DFT results

L21 FeCo2Ge by the study of a magnetic slab (r²SCAN) → surface enhancement of the magnetic moment of the most magnetic element 0.04 μB